Compound, Symmetry, Case, Method, Remark, Surface energy [J/m²]
Heusler Cu2ZrAl, Fm-3m, (110) surface, r²SCAN, -, 1.89
Ta₂MoSn, Fm3̄m, (3 1 1) facet, r²SCAN+rVV10, -, 1.82
LaZrBi, I4/mmm, (0 0 1) facet, r²SCAN+rVV10, -, 0.80
TiNiBi, F4̄3m, (1 1 1) facet, r²SCAN+rVV10, -, 1.08
BaAu₂, P6/mmm, (101̄1) facet, r²SCAN, -, 0.52
CsTaNbS₄, Pmm2, "(0 1 0) facet, another cut", r²SCAN, -, 0.61
HgAs2O6, P-31m, (11-20) surface, r²SCAN+rVV10, -, 0.93
CdSb₂O₆, P3̄1m, (0001) facet, r²SCAN+rVV10, -, 0.92
LiMgF₃, R3c, (112̄0) facet, r²SCAN, -, 0.87
Os₂AlB₂, I4/mmm, (0 0 1) facet, GGA-PBE, -, 2.93
Y₂CuO₂Cl₃, P2₁/m, "(0 0 1) facet, another cut", r²SCAN+rVV10, -, 0.40
PrNiSi, I4₁md, "(1 0 1) facet, no spin", r²SCAN, -, 1.44
Na2Pd3Ge, R-3m, (10-11) surface, r²SCAN+rVV10, -, 1.08
ThAs₂, Pnma, (1 0 2) facet, r²SCAN+rVV10, -, 1.16
CsN3, Pnma, (001) surface, r²SCAN+rVV10, -, 0.23
NaCl-type HgPo, -, (1 1 1) facet, r²SCAN+rVV10, perhaps lowered by a distortion, 0.44
δ-HfN, -, (1 0 0) facet, r²SCAN, -, 1.67
ScAlF₆, R3̄, (101̄4) facet, r²SCAN+rVV10, -, 1.14
Heusler Ni2ZrGa, Fm-3m, "(111) surface, no spin", GGA-PBE, -, 1.82
CsScF₃, R3̄m, (101̄1) facet, r²SCAN+rVV10, -, 0.29
alpha-Ta₂C, -, (011̄1) facet, GGA-PBE, -, 2.52
ZrWTc₂, Fm3̄m, (3 3 1) facet, r²SCAN+rVV10, -, 3.32
YPdAs, P4/nmm, (1 1 1) facet, r²SCAN+rVV10, -, 1.26
Zr₃Mo₂Ga₄, P6₃/mcm, (112̄0) facet, r²SCAN, -, 1.85